DFT results

Compound  System  Functional  Remark  Result
a shorted capacitor of wurtzite Al0.67Sc0.33N (0001) between Pd(110) electrodes  8 cation planes thick, ordered alloy with zigzag chains of the rarer cation, fcc Pd strained to fit the film, abrupt single-domain model  r2SCAN+rVV10  not checked against measurements; the electrode is strained by up to 5.6%; an electrode reconstructed  normal component of the electric field within the film (negative if directed against the polarisation) -4.5 MV/cm
oxygen vacancy with incorporated nitrogen near the interface between amorphous HfO2 and the amorphous SiO2 beneath it  1.5 angstroms inside the SiO2 (amorphous) from interface 1  HISS  one site in one model; shallow levels aren't counted  q(EF = E_VBM), a-HfO2 1 e; stable charge state at the CBM of amorphous HfO2 -1 e